Crystal & Case & Theory & Remark & E$_{th}$ (thermochemical, 0 K) [eV] \\
\hline
gas-phase dissociative electron attachment e⁻ + Hf(tBu)(OMe)3 → Hf(OMe)3⁻ + tBu & - & r2SCAN-D4//ωB97X-D3(BJ) & not checked against measurements & 2.39 \\
the gas-phase ion-pair formation e⁻ + H2SO4 → HOSO3⁻ + H⁺ + e⁻ & parent molecule: sulfuric acid & B2GP-PLYP-D3(BJ)//ωB97X-D3(BJ) & not checked against measurements & 13.40 \\